Calculated properties

[LDA] Rb2Na2Mg3CdBi4 (Fmm2) (remark: doubtful: it includes the strain energy of another functional's geometry): enthalpy of formation = -0.4 eV atom⁻¹
[HSE06] Ir₂Pd₃ (R-3m) (remark: doubtful: it includes the strain energy of another functional's geometry): enthalpy of formation = 0.0 eV atom⁻¹
[HSE06] HfFe₄Ge₆ (I-42m) (remark: doubtful: it includes the strain energy of another functional's geometry): enthalpy of formation = 0.2 eV atom⁻¹
[r2SCAN] Zr₄Ag₃ (I4/mmm): enthalpy of formation = -0.1 eV atom⁻¹